Simulation summary

## Sc2AlN3 [P-3m1], +2% uniaxial strain along [11-20], other dimensions held
PBEsol results
calculated lowest direct bandgap: 1.251 eV

## Ag2ZnSnS4 [I-42m], +3.6% shear strain between [110] and [001]
HSE06 results
calculated lowest direct bandgap: 1.200 eV